Formula	Case	Method	Remark	Result
an isolated pair of neutral Fe and In atoms	lowest electronic state found, relative to the separate atoms	scalar-relativistic r2SCAN	not checked against measurements	pair interaction energy at an interatomic distance of 1.3 Å 42.03 eV; pair interaction energy at an interatomic distance of 1.4 Å 26.94 eV; pair interaction energy at an interatomic distance of 1.5 Å 17.07 eV; pair interaction energy at an interatomic distance of 1.6 Å 10.63 eV; pair interaction energy at an interatomic distance of 1.8 Å 3.678 eV; pair interaction energy at an interatomic distance of 2 Å 0.460 eV
non-crystalline In–Ga–Zn oxide with [In]:[Ga]:[Zn] = 2:1:1	O atom (neighbours Zn at 1.93 Å (which has 4 O), In at 2.09 Å (6 O), In at 2.13 Å (5 O); 2.47 Å from the defect) at interstitial H (charge -1; as H on metal; nearest metals In at 1.8 Å, In at 2.3 Å, Zn at 2.4 Å, Zn at 3.0 Å and Zn at 3.1 Å)	LAK on r2SCAN geometries	such values missed their lab check; a learned potential made the glass; usually not the lowest form at this charge	¹⁷O QCC (C_Q) 4.44 MHz; η_Q 0.24
aqueous [Hg(NH3)6]²⁺	octahedral, singlet	ωB97M-V/SMD//B3LYP-D4 with 12 explicit outer waters	-	total IAO charge on the outer water molecules 0.16 e
Mo((CH3)3CN)2 adsorbed on Mo(110)	-	rev-vdW-DF2	a ligand is bound by another atom than usual	maximum Mo–H bond distance in the adsorbate 2.17 angstrom